| Crystal | System | Functional | Remark | Tail-group tilt (from surface normal) [deg] |
|---|---|---|---|---|
| bare Cu(110) | ordered monolayer of the amine C8H19N (R-NH2 → RNH2*, R = octyl), 5.58 molecules per nm², 1 per cell | rev-vdW-DF2 | this kind of calculation missed its lab check; such tilts were far too large | 4 |